Within r2SCAN+U, Sr2GdCu2NbO8 (I4/mcm) is found to have a bulk modulus of 142 GPa.
Within r2SCAN meta-GGA, Sr4Ga3Ge (Pmm2) is found to have a bulk modulus of 34 GPa.
Within r2SCAN meta-GGA, tetragonal OsGa₃ (P4₂/mnm, tetragonal) is found to have a bulk modulus of 136 GPa.
orthorhombic LiCoSbO₄ (Imma, orthorhombic) was studied in r2SCAN+U+rVV10, where its bulk modulus equals 111 GPa.
chalcopyrite copper aluminum disulfide was studied in r2SCAN meta-GGA, where its bulk modulus equals 88 GPa. In the lab, it shows a bulk modulus of 99 GPa (chalcopyrite).
tetragonal Sr₂CuN₂ (I4/mmm, tetragonal) was studied in r2SCAN meta-GGA, where its bulk modulus equals 75 GPa.
Within r2SCAN+U+rVV10, orthorhombic Li₂Mn₂Si₂O₇ (Ama2, orthorhombic) is found to have a bulk modulus of 107 GPa.
monoclinic MgZr₄N₅ (C2/m, monoclinic) was studied in r2SCAN meta-GGA, where its bulk modulus equals 238 GPa.
Na4GaAl2Si3O12Cl (Cc) was studied in r2SCAN meta-GGA, where its bulk modulus equals 59 GPa.
Within r2SCAN+rVV10, monoclinic SnTe₅ (C2, monoclinic) is found to have a bulk modulus of 39 GPa.
Within r2SCAN+rVV10, orthorhombic PdIn₆Sn₂ (Amm2, orthorhombic) is found to have a bulk modulus of 58 GPa.
orthorhombic CaPdIn₄ (Cmcm, orthorhombic) was studied in r2SCAN meta-GGA, where its bulk modulus equals 61 GPa.